Simulation summary

bare Ru(0001), trimethylaluminium adsorbed on a full inhibitor layer of bis(dimethylamino)dimethylsilane (bound by SiMe2(NMe2)2 → SiC6H17N2* + ½ H2; 1.9 per nm²), less one molecule per cell,, 1.57 nm² cell by r²SCAN+rVV10 -> d_min(Al_molecule–Ru_surface) 2.50 angstrom, Δz of the precursor's Al from the undisturbed layer's top heavy atom, positive above it -2.7 angstrom, Bader net charge of the adsorbate 0.26 e